DFT results

HSE06 gives interstitial nitrogen in monoclinic zirconia (charge 0, spin 1/2, about C1 symmetry, nucleus: Zr with 7 O at 2.10 to 2.32 Å and 1 N at 2.20 Å, 2.2 Å from the atom with the most spin) (remark: this charge is never the stable one; the isotropic part is numerically unsure by about 3 MHz; the isotropic part lacks core polarization) a ⁹¹Zr principal hyperfine coupling constant of smallest magnitude of 3.58 MHz, an intermediate-magnitude principal value of the ⁹¹Zr hyperfine tensor of 5.88 MHz and an A(⁹¹Zr) principal value (largest in magnitude) of 6.37 MHz.